Task: estimate the PBE0-D3(BJ)//ωB97X-D3(BJ) result for the gas-phase dissociative ionization e⁻ + NsBu2 → CH3CH2CH(CH3)NC(CH3)CH2CH3⁺ + H + 2 e⁻ (parent molecule: di-sec-butylaminyl radical) (remark: not checked against measurements).
Answer: thermochemical threshold energy at 0 K 9.04 eV

Q: What does PBEsol on r2SCAN+rVV10 geometries give for a zero-bias junction of w-AlN(0001) with V-terminated VN(111) on both sides (8 cation planes thick, rock-salt VN strained to fit the film, abrupt single-domain model) (remark: not checked against measurements; the electrode is strained by up to 5.6%; an electrode reconstructed)?
A: The out-of-plane electric field in the film (negative if it opposes the polarization) is 7.0 MV/cm.

Q: What does LAK on r2SCAN geometries give for an O atom (bonded to 1 In and 3 Zn; 3.10 Å from the defect) at interstitial H (charge -1; as H on metal; nearest metals Zn at 1.6 Å, Zn at 1.7 Å, In at 3.3 Å, Zn at 3.4 Å and Zn at 3.4 Å) in underdense amorphous InGaZnO4 of density 5.24 g/cm³ (remark: such values missed their lab check; a learned potential made the glass; usually not the lowest form at this charge)?
A: The quadrupole coupling C_Q of ¹⁷O is 2.79 MHz.

Q: What does DFT (PBEsol) give for Ru9Zn7Sb8 [Fm-3m] (r2SCAN structure)?
A: The ballistic conductance per area (across the (001) plane) is 0.203 ×10¹⁵ S/m², the ballistic conductance per area (across the (110) plane) is 0.198 ×10¹⁵ S/m² and the ballistic conductance per area (across the (111) plane) is 0.202 ×10¹⁵ S/m².

Task: estimate the RPBE result for a single Rh atom adsorbed on W(211) (remark: the same calculation in r2SCAN+rVV10 missed its lab check on metal adatoms).
Answer: adsorption energy from the free atom (negative if bound) -5.818 eV

Q: What does ωB97M(2)//PBE0-D3(BJ) give for the gas-phase reaction [Be(NEtMe)2]2 → 2 Be(NEtMe)2 (remark: not checked against measurements)?
A: The dissociation enthalpy at 298 K is 220.1 kJ/mol.

Task: estimate the r2SCAN+rVV10 result for silicon at an interstitial site in zinc blende AlSb.
Answer: Bader charge of the Si atom (defect charge +2) -0.05 e, Bader charge of the Si atom (defect charge +1) -0.39 e, Bader charge of the Si atom (defect charge 0) -0.82 e and Bader charge of the Si atom (defect charge -2) -1.65 e

Task: estimate the DFT (r2SCAN) result for sigma-9 (114)[1-10] symmetric tilt grain boundary in bcc Mo containing Re (one solute atom per 0.84 nm²) (remark: this method missed its lab check).
Answer: segregation energy from a substitutional site in bulk Mo (negative if bound) (most stable site) -0.56 eV

Task: estimate the RPBE ΔSCF on r2SCAN+rVV10 geometries result for a surface Ru atom (bonded to O and 9 Ru, and to C of the adsorbate; 1.1 Å below the adsorbate-free surface's top heavy atom; one of 2 alike) beside reacted RuCpEt(CO)2 (split into C7H5O2Ru (on Ru) and C2H5 (on Ru)) on (2×2)-O/Ru(0001) (0.25 ML, hcp hollow) (coverage 0.99 per nm²) (remark: its lab check passed, but had no case like this; other products may be lower).
Answer: core-level Ru 3d5/2 binding energy (from the Fermi level, calibrated to one measured line) 280.19 eV and core-level Ru 3d5/2 binding-energy shift (relative to the substrate's own line) 0.19 eV

Q: What does hybrid DFT (HSE06) give for magnesium incorporated on the gallium sublattice in β-Ga2O3 [C2/m, #12] (charge +1, spin 1, on the Ga site with 6 O at a mean 2.00 Å, about C1 symmetry, nucleus: O with 2 Ga at 1.90 Å and 1 Mg at 2.07 Å, 3.0 Å from the atom with the most spin)?
A: The isotropic ¹⁷O hyperfine coupling a is -36.3 MHz, the axial ¹⁷O hyperfine coupling b (A∥ = a + 2b) is -44.7 MHz, the quadrupole coupling eQVzz/h of ¹⁷O is -6.72 MHz, the field-gradient asymmetry η is 0.48, the net spin on the atom (in its Voronoi cell) is 0.566 electrons and the net s spin on the atom (in its PAW sphere) is 0.013 electrons.

Task: estimate the rev-vdW-DF2 result for SiHBr on Si-terminated h-MoSi2(10-11).
Answer: net Bader charge on the adsorbate -0.08 e, work function change on adsorption (one adsorbate per 1.07 nm²) 0.08 eV and highest harmonic wavenumber of the adsorbate 2117 cm-1

Q: What does DFT (r2SCAN) give for an In atom (bonded to 6 O; 3.64 Å from the defect) at an O vacancy holding two H (charge +2; as one H on metal and a hydroxyl; the missing O was bonded to 3 In and 1 Zn; nearest metals Zn at 1.9 Å, In at 2.1 Å, In at 2.2 Å, In at 2.4 Å and In at 3.6 Å) in a-InGaZnO (In:Ga:Zn = 4:1:1) (remark: such values missed their lab check, which had only other elements; a learned potential made the glass)?
A: The quadrupole coupling C_Q of ¹¹⁵In is 99 MHz and the field-gradient asymmetry η is 0.87.

Q: What does r2SCAN+rVV10//rev-vdW-DF2 give for *SiHF3 → *SiHF2 + *F on t-WSi2(112) (tetragonal phase, Si-terminated) (remark: not checked against measurements)?
A: The reaction energy (each species adsorbed separately) is -0.99 eV.

Task: estimate the r2SCAN ΔSCF on r2SCAN+rVV10 geometries result for a C atom (in C2H5Cl2HfO2; bonded to 2 H, O and C; one of 2 alike) of the adsorbed product of the step O-HfCl3* + glycol → O-HfCl2(OCH2CH2OH)* + HCl (earlier: HfCl4 binds at O-H and loses Cl as HCl) on α-cristobalite SiO2(101) surface with 4.9 single silanol groups per nm² (coverage 0.61 per nm²) (remark: its lab check passed, but had no case like this; the product may have lower forms).
Answer: core-level C 1s binding energy (from the vacuum level of the adsorbate-free surface, calibrated to one measured line) 292.56 eV

Q: What does DFT (r2SCAN) give for F on O's site in amorphous In-Ga-Zn oxide (In:Ga:Zn = 3:1:2) (at an O site originally bonded to Zn at 1.98 Å, Ga at 2.01 Å, In at 2.08 Å, In at 2.18 Å) (remark: a learned potential made the glass; not checked against measurements; one site in one model; may include the glass's own relaxation; in a larger cell the conduction band may take its electrons)?
A: The transition level below conduction band (+1/-1) is -0.76 eV.

Task: estimate the B3LYP-D4/C-PCM result for the HF-promoted aqueous hydrolysis of SiCl3-Cl at the Si-Cl bond (3 further explicit waters, etchant at 1 mol/L, associative path) (remark: this method missed its lab check).
Answer: Gibbs energy rise at 25 °C (between the two points that set ωB97M-V's barrier) 46.6 kJ/mol

Task: estimate the DFT (r2SCAN) result for GaN [P63mc] (wurtzite structure, in shear on (10-10) along [0001], other stresses relaxed).
Answer: strain energy (at 21% shear strain) 149.6 meV/atom, strain energy (at 24.5% shear strain) 201.8 meV/atom, strain energy (at 28% shear strain) 260.2 meV/atom and strain energy (at 31.5% shear strain) 323.6 meV/atom

Task: estimate the transition-state theory on optB88-vdW//r2SCAN+rVV10 result for tetrakis(dimethylamido)titanium adsorbed on a full inhibitor layer of (dimethylamino)trimethylsilane (bound by SiMe3(NMe2) + H* → SiC3H9* + C2H7N; 3.4 per nm²), less one molecule per cell, on amorphous TiO2 with 4.1 OH per nm² (1.46 nm² cell, gas at 10 Pa) (remark: not checked against measurements; one patch of a glass that a learned potential made; with estimated vibrations).
Answer: log10 of the equilibrium fractional coverage by the intact molecule, ignoring reactions (250 °C) -5.3

Q: What does transition-state theory on PBE0-D3(BJ) give for the gas-phase reaction Sn(nPr)Cl3 → SnHCl3 + propene (remark: not checked against measurements)?
A: The log10 of the high-pressure rate constant in s⁻¹ (200 °C) is -18.5, the log10 of the high-pressure rate constant in s⁻¹ (300 °C) is -12.9 and the log10 of the high-pressure rate constant in s⁻¹ (400 °C) is -8.9.

Q: What does r2SCAN with HSE06 band edges give for ruthenium incorporated on the hafnium sublattice in hafnon (HfSiO4) (remark: less sure for a partly filled d or f shell; the host's gap may be too narrow)?
A: The transition level above valence band (-1/-2) is 4.91 eV and the transition level below conduction band (-1/-2) is 2.33 eV.

Task: estimate the scalar-relativistic PBE0 result for an isolated neutral H–Zr atom pair (lowest electronic state found, relative to the separate atoms) (remark: not checked against measurements).
Answer: interaction energy (0.05 Å apart) 7663.0 eV, interaction energy (0.07 Å apart) 4799.9 eV, interaction energy (0.1 Å apart) 2815.5 eV, interaction energy (0.125 Å apart) 1958.3 eV, interaction energy (0.15 Å apart) 1422.7 eV and interaction energy (0.2 Å apart) 824.9 eV

Task: estimate the HSE06 on r2SCAN+rVV10 geometries result for t-phase (P42/nmc) ZrO2 with Gd and Sc dopants on 3.12% and 3.12% of the cation sites and compensating vacancies on 1.56% of the O sublattice (stress-free, one quasi-random Zr30GdScO63 cell) (remark: not checked against measurements; 4f levels left out).
Answer: computed band gap (counting any defect levels) 5.60 eV

Q: What does LC-ωPBE give for threefold-coordinated Si with back bonds to one Ge, one O and one Si near the interface of HfO2/SiO2 on Si-strained Si0.5Ge0.5(001) (0.7 Å into the Si0.5Ge0.5 from interface 1, the upper (001) face of Si0.5Ge0.5 against SiO2, total charge 0, reaction: Si• + H2O → Si-OH + H) (remark: one path at one site in one model; the released atom ends up bonded, not free; the products have a lower arrangement; not checked against measurements)?
A: The energy of the final state relative to the neutral dangling bond alone and H2O in the gas is 0.02 eV.

Task: estimate the DFT (r2SCAN) result for an O atom (bonded to 1 In, 1 Ga and 1 Zn; 3.58 Å from the defect) at an O vacancy holding two H (charge +2; as one H on metal and a hydroxyl; the missing O was bonded to 2 In and 2 Zn; nearest metals In at 2.2 Å, In at 2.6 Å, Zn at 2.7 Å, Zn at 3.0 Å and In at 3.8 Å) in amorphous In-Ga-Zn oxide (In:Ga:Zn = 2:1:2) (remark: such values missed their lab check; a learned potential made the glass; the structure isn't a minimum in HSE06).
Answer: quadrupole coupling C_Q of ¹⁷O 4.80 MHz and field-gradient asymmetry η 0.48